Simulation summary

InGa2BSb4 (R3m), at 2 GPa; r²SCAN; volume change: -3.301 %
tetragonal pentatungsten trisilicide, at 3 GPa; r²SCAN; volume change: -1.021 %
tetragonal strontium stannate (#140), at 6 GPa; HSE; volume change: -3.384 %
FePt3Ni12 intermetallic (#123), at 8 GPa; r²SCAN; volume change: -3.255 %
CoNiGe2Si2 (#160), at 2.5 GPa; r²SCAN; volume change: -1.582 %
COS (carbonyl sulfide) (#160), at 2 GPa; HSE06+D3; volume change: -19.35 %
MgHg2Be2Te5 (R3m), at 3 GPa; r²SCAN; volume change: -5.791 %
Y6Ru4ZnCd intermetallic (#123), at 2 GPa; r²SCAN; volume change: -2.230 %